Co (Fm3̄m, cubic), one bromine atom captured by a single vacancy, ferromagnetic state; r²SCAN on rescaled RPBE geometries (remark: not checked against measurements; the small cell strains the interstitial, raising its energy; this functional tends to overestimate metals' moments); base-10 logarithm of the number of vacancies per host atom needed to bind half of the bromine atoms at 100 °C: -71.4; base-10 logarithm of the number of vacancies per host atom needed to bind half of the bromine atoms at 400 °C: -39.7; base-10 logarithm of the number of vacancies per host atom needed to bind half of the bromine atoms at 800 °C: -25.0
Pt (Fm3̄m, cubic), one bromine atom captured by a single vacancy; RPBE on rescaled r²SCAN geometries (remark: not checked against measurements; run without spin, though r2SCAN would give the crystal moments; the small cell strains the interstitial, raising its energy); base-10 logarithm of the number of vacancies per host atom needed to bind half of the bromine atoms at 100 °C: -58.2; base-10 logarithm of the number of vacancies per host atom needed to bind half of the bromine atoms at 400 °C: -33.0; base-10 logarithm of the number of vacancies per host atom needed to bind half of the bromine atoms at 800 °C: -21.4
Cu (Fm-3m), Br trapped at a vacancy; PBEsol on rescaled r²SCAN geometries (remark: not checked against measurements; the small cell strains the interstitial, raising its energy); base-10 logarithm of the number of vacancies per host atom needed to bind half of the bromine atoms at 100 °C: -62.6; base-10 logarithm of the number of vacancies per host atom needed to bind half of the bromine atoms at 400 °C: -34.3; base-10 logarithm of the number of vacancies per host atom needed to bind half of the bromine atoms at 800 °C: -21.2
Ni₂Si (Pnma, orthorhombic), one Br atom captured by the Si monovacancy; RPBE on rescaled r²SCAN geometries (remark: not checked against measurements; the whole cell distorts with the interstitial, so it may depend much on the cell's size; the small cell strains the interstitial, raising its energy); base-10 logarithm of the number of vacancies per host atom needed to bind half of the bromine atoms at 100 °C: -61.3; base-10 logarithm of the number of vacancies per host atom needed to bind half of the bromine atoms at 400 °C: -34.0; base-10 logarithm of the number of vacancies per host atom needed to bind half of the bromine atoms at 800 °C: -21.4
TiSi2 (Cmcm), Br trapped at a vacancy of Si, the lowest of the inequivalent Si sites; DFT-r2SCAN (remark: not checked against measurements; the lowest interstitial has a host atom off its site, which may take a high barrier to reach; includes the vacancy's move to another kind of site); base-10 logarithm of the number of vacancies per host atom needed to bind half of the bromine atoms at 100 °C: -67.1; base-10 logarithm of the number of vacancies per host atom needed to bind half of the bromine atoms at 400 °C: -37.2; base-10 logarithm of the number of vacancies per host atom needed to bind half of the bromine atoms at 800 °C: -23.4